Calculated properties

We ran PET-OMat-S (machine-learned potential) on MnCdV2O7 [C2] (remark: not the ground state) and found that its volume per atom is 14.2 Å3/atom.